| Crystal | System | Functional | Remark | Result |
|---|---|---|---|---|
| free-standing HfO₂ slab (parent phase: tetragonal P42/nmc, orientation: (001), cation layers: 6) | indexed on a 3.6 × 3.6 × 5.2 Å cell, with 2 HF taken up on each face per 25 Å² cell | r2SCAN+rVV10 | not checked against measurements; it may have no barrier to the lower form; only metastable | surface energy (mean of both faces, relative to the crystal and free HF at 0 K) -0.55 J/m²; energy relative to the bulk monoclinic (P21/c) phase and free HF at 0 K -16.8 meV per cation; energy change from the bare film (per HF taken up, negative if favorable) -1.842 eV; energy above the lowest structure found for this film 128 meV per cation |
| a free-standing (001) film of 12 cation layers cut from polar orthorhombic (Pca21) ZrO2 | polar axis c, 1×2 cell, with 1 × (O²⁻ added on the positive face and O²⁻ taken off on the negative face) per 53 Å² cell | r2SCAN on r2SCAN+rVV10 geometries | not checked against measurements | surface energy (mean of both faces) 1.88 J/m²; energy relative to the bulk monoclinic (P21/c) phase 310.9 meV per cation; energy of the crystal that it was cut from relative to the bulk monoclinic (P21/c) phase 50.0 meV per cation; vacuum level at the polarization's positive face minus that at its negative face -0.23 eV |